| formula | space group | system | method | remark | result |
|---|---|---|---|---|---|
| Ag2Cu5 | R-3m, no. 166 | - | r²SCAN+D4 | - | electronic density of states near the Fermi level (within about 0.2 eV) 0.274 states/eV per atom; total energy with respect to the I4/mmm structure 47.78 meV/atom |
| FePd6Co | P4/mmm | - | OFR2 | - | electronic density of states near the Fermi level (within about 0.2 eV) 1.051 states/eV per atom; spin polarization P close to the Fermi level -53.54 %; maximum site-projected spin moment 3.285 μ_B |
| LaIrGa2 | Cmcm | - | BEEF-vdW | - | electronic density of states near the Fermi level (within about 0.2 eV) 0.721 states/eV per atom |
| Hf2Ni2Au | P4/mbm, no. 127 | under biaxial strain of -2% in the (100) plane | DFT (PBEsol) | - | electronic density of states near the Fermi level (within about 0.2 eV) 0.509 states/eV per atom; E(ε) − E(0) 11.42 meV/atom; average of the two in-plane principal stresses (tension taken as positive) -6.136 GPa |
| TiPt2S2Se4 | P3m1, no. 156 | under 0.5 GPa pressure | r²SCAN+D3(BJ)-ATM | - | electronic density of states near the Fermi level (within about 0.2 eV) 0.211 states/eV per atom |
| rocksalt NbC | - | [110], [001] shear strain component = +1.12% | DFT (PBEsol) | doubtful: the differences between the cells may be largely numerical noise or rounding | electronic density of states near the Fermi level (within about 0.2 eV) 0.359 states/eV per atom; Fermi-surface average of vF 8.161 10⁵ m/s |
| Ti6RuCu | I4/mmm, no. 139 | - | r2SCAN meta-GGA | doubtful: the average over energy may be far from the value at the Fermi level itself, and can even change the other way | electronic density of states near the Fermi level (within about 0.2 eV) 0.959 states/eV per atom |
| CdSnS2 | Amm2, no. 38 | - | rev-vdW-DF2 | - | electronic density of states near the Fermi level (within about 0.2 eV) 0.166 states/eV per atom; Fermi-surface average of vF 3.806 10⁵ m/s |
| ordered FeGa0.2Al0.8 | P4/mmm, no. 123 | - | DFT (PBEsol) | - | electronic density of states near the Fermi level (within about 0.2 eV) 1.085 states/eV per atom; spin polarization P close to the Fermi level -72.42 %; maximum site-projected spin moment 0.802 μ_B; MAE per atom (> 0 for easy axis) 0.000 meV/atom; MCA energy density (+ easy axis, − easy plane) 0.003 MJ/m³; mL (most magnetic element) 0.042 μ_B |
| Hf3VMoC5 | Cm | on the lattice of Ti3VMoC5 | r2SCAN meta-GGA | - | electronic density of states near the Fermi level (within about 0.2 eV) 0.258 states/eV per atom |
| RuCu3Al5 | I-4m2, no. 119 | - | TM | - | electronic density of states near the Fermi level (within about 0.2 eV) 0.475 states/eV per atom |
| Hf2SnTe6 | C2/m, no. 12 | at the lattice parameters of Hf2VTe6 | r²SCAN+D3(BJ) | - | electronic density of states near the Fermi level (within about 0.2 eV) 0.308 states/eV per atom; modulus of rigidity (Hill average) 16.84 GPa; modulus of elasticity (Hill average) 43.74 GPa; Poisson's ratio from the Hill-averaged bulk and shear moduli 0.298 |
| NbCu7 | Fm-3m, no. 225 | under biaxial strain of -0.8% in the (001) plane | DFT (PBEsol) | doubtful: a missing or small moment may come from starting with too little spin, or none | electronic density of states near the Fermi level (within about 0.2 eV) 1.008 states/eV per atom; maximum site-projected spin moment 0.001 μ_B |
| Ni2CuSn | Fm-3m | +4.5% shear strain between [110] and [001] | DFT (PBEsol) | - | electronic density of states near the Fermi level (within about 0.2 eV) 0.538 states/eV per atom; Fermi-surface average of vF 6.169 10⁵ m/s; E(ε) − E(0) 8.037 meV/atom; tangential stress 4.495 GPa |
| AuIn2SnBi | P3m1, no. 156 | under biaxial strain of -1.5% in the (0001) plane | BLYP | - | electronic density of states near the Fermi level (within about 0.2 eV) 0.520 states/eV per atom; E(ε) − E(0) 0.945 meV/atom; average of the two in-plane principal stresses (tension taken as positive) -0.392 GPa |
| AuCu3-type YSn3 | Pm-3m | - | LAK | doubtful | electronic density of states near the Fermi level (within about 0.2 eV) 0.471 states/eV per atom; Fermi-surface average of vF 7.675 10⁵ m/s |